Crystal; Symmetry; System; Functional; Remark; Result
FeSiB; No. 63; -; DFT (r2SCAN); -; volume 10.0 Å³ per atom
Sc5Zr4N10; No. 2; -; DFT (r2SCAN); -; "mean surface energy of the equilibrium shape 1.369 J/m²; share of the equilibrium shape on its main form of face 32 %; flatness of the equilibrium shape 1.04; elongation of the equilibrium shape 1.01; sphericity of the equilibrium shape 0.82; formation energy of a 5 nm particle -1.855 eV per atom"
(013) alpha-neodymium(III) sulfide surface; -; -; band alignment (HSE06, as a correction to r2SCAN+rVV10); about 1.7 eV more on a face of like energy; margin for making oxygen at pH 7 by HSE06 -0.09 eV
Mg7TeBr12; No. 148; -; r2SCAN+rVV10; -; volume 26.9 Å³ per atom
(0001) Ba7SrPt8Te8O48 surface; No. 149; -; DFT (r2SCAN); -; surface energy 0.90 J/m²
Ba2Ca(BO3)2; C2/m; (001) surface; DFT (r2SCAN); -; surface energy 0.42 J/m²
(10-11) HfTi2N surface; No. 194; -; DFT (r2SCAN); -; surface energy 2.12 J/m²
PbIn31N32; No. 221; -; r2SCANh; -; formation energy 0.12 eV per atom